DFT results

* the reaction CH3* + O* → CH2* + OH* on Mo(321): RPBE//rev-vdW-DF2 E_a relative to separately adsorbed reactants 1.33 eV
* (101)-oriented alpha-cristobalite SiO₂ with 4.9 Q3 Si-OH surface sites per nm², band of the symmetric C-H stretch of CH3 bonded to C (2 modes per cell) at the reacting site after the step O-H* + Hf(MeCp)2Me(OMe) → O-Hf(MeCp)2(OMe)* + CH4, 1.6 nm² surface cell: rev-vdW-DF2 (remark: such values missed their lab check in r2SCAN+rVV10; the product may have lower forms) intensity-weighted band center in the harmonic approximation 2940 cm⁻¹
* c-boron nitride, Fᵢ center, q = +1: GGA-PBEsol (remark: from a small supercell, whose images affect the defect strongly) fluorine–boron separation for the 2nd to 3rd closest neighbouring boron atoms 2.02 Å, bond-stretching force constant between fluorine and each of its 2nd to 3rd closest boron atoms 7.8 eV/Å²
* a-InGaZnO (In:Ga:Zn = 4:1:1), O atom (bonded to 2 In and 1 Zn at 1.96 to 2.07 Å), no defects, quench #2: HSE06 on r2SCAN geometries (remark: such values missed their lab check; a learned potential made the glass) ¹⁷O quadrupole coupling C_Q (eQV_zz/h) 5.66 MHz
* a-InGaZnO₄ at a low density of 5.24 g/cm³, O atom (bonded to 1 Ga and 2 Zn at 1.78 to 2.02 Å), no defects, quench #8: r²SCAN (remark: such values missed their lab check; a learned potential made the glass) ¹⁷O quadrupole coupling C_Q (eQV_zz/h) 3.87 MHz, asymmetry η_Q of the quadrupole coupling tensor 0.77
* bare Ru(0001), N atom (in C2H6N; bonded to 2 C, and to 2 Ru of the surface) of reacted Ta(NMe2)5 (split into C8H24N4Ta (on Ru) and C2H6N (on Ru)), coverage 0.99 per nm²: r2SCAN ΔSCF on r2SCAN+rVV10 geometries (remark: not checked against measurements; other products may be lower) N 1s binding energy shift relative to the average over inequivalent N atoms bonded to 2 C and Ta in gas-phase Ta(NMe2)5, with the work function of the adsorbate-free surface added 0.71 eV, initial-state part of the N 1s shift (relative to N bonded to 2 C and Ta in gaseous Ta(NMe2)5, the mean over its unlike such atoms, after adding the adsorbate-free surface's work function) 3.13 eV, final-state (screening) part of the N 1s shift (relative to N bonded to 2 C and Ta in gaseous Ta(NMe2)5, the mean over its unlike such atoms, after adding the adsorbate-free surface's work function) -2.42 eV
* loss of one F atom from adsorbed SiFN(CH₃)₂ to the Co/Si-terminated CoSi(100) surface, leaving SiN(CH₃)₂* and F*: harmonic transition-state theory on optB88-vdW//rev-vdW-DF2 (remark: the same calculation in rev-vdW-DF2 missed its lab check on barriers) log10(k_f/s⁻¹) at 200 °C 5.3, log10(k_f/s⁻¹) at 300 °C 6.6, log10(k_f/s⁻¹) at 400 °C 7.5, log10(k_rev/s⁻¹) at 300 °C, per site at unit coverages 11.4
* amorphous gallium zinc oxide with an atomic Ga:Zn ratio of 1:5, Zn atom (bonded to 3 O; 3.89 Å from the defect) at an O vacancy holding one H (charge +1; as H on metal; the missing O was bonded to 4 Zn; nearest metals Zn at 1.7 Å, Zn at 2.1 Å, Zn at 2.7 Å, Zn at 2.7 Å and Ga at 3.2 Å): HSE06 on r2SCAN geometries (remark: such values missed their lab check; a learned potential made the glass) electric quadrupole interaction constant C_Q(⁶⁷Zn) 52.4 MHz
* BCl₃/fluorinated rutile-SnO₂(110) (F_t 4.7 nm⁻², F_br 4.7 nm⁻²), coverage 0.78 × 10¹⁴ cm⁻², molecular state: ωB97M-V//r2SCAN+rVV10 (remark: not checked against measurements; depends on the slab's thickness; at best metastable, as a reacted form is lower in r2SCAN+rVV10) E_ads (negative for stable adsorption) -0.43 eV
* GaP (gallium(III) phosphide) (F-43m), In_Ga at the (110) APB, after shear displacement parallel to the boundary plane, starting from the ideal structure, defect charge q = 0: PBEsol on rescaled r2SCAN geometries (VASP) (remark: not checked against measurements; the reference site may not be converged) ΔE_seg (site adjacent to the fault plane, nearest position, negative = segregation favored) 0.013 eV, minimum segregation energy among sites near the fault, negative if attractive -0.075 eV
* a-InGaZnO (In:Ga:Zn = 1:1:2), Zn atom (neighbours O at 1.89, 1.98 and 1.98 Å; nearest metal Ga at 2.75 Å; 1.84 Å from the defect) at an O vacancy (charge +1; the missing O was bonded to 1 In, 1 Ga and 2 Zn; nearest metals Zn at 1.8 Å, Ga at 1.9 Å, In at 2.2 Å, Zn at 2.4 Å and In at 3.4 Å): r²SCAN (remark: a learned potential made the glass; it may ionize in a larger cell; this form is never the stable one in HSE06) s-orbital spin population in the atom's PAW sphere 0.011 electrons, p-electron spin moment of the atom within its PAW sphere 0.023 electrons, d-orbital spin population in the atom's PAW sphere 0.019 electrons
* corundum (aluminium oxide), Hᵢ-Hᵢ, energetically preferred configuration in each charge state: DD-r2SCAN (remark: not checked against measurements) P_min (q = 0), lowest principal value of the elastic dipole tensor P_ij (P > 0 for expansion) 5.8 eV, P_2 (q = 0), elastic dipole tensor eigenvalue with P_1 ≤ P_2 ≤ P_3 (positive for expansion) 8.8 eV, largest principal value of the elastic dipole tensor in charge state 0 (positive for lattice expansion) 9.6 eV